Calculated properties

r2SCAN+rVV10 predicts that the perovskite compound GdScO$_{3}$ (epitaxial (111) film, 0% in-plane biaxial strain, P21/c symmetry) (remark: not checked against measurements; functionals give different space groups) has an effective coordination number (ECoN) of Sc of 6, a maximum displacement d$_{max}$ of Sc from its ideal site of 0.00 Å and a maximum displacement d$_{max}$ of O from its ideal site of 0.75 Å.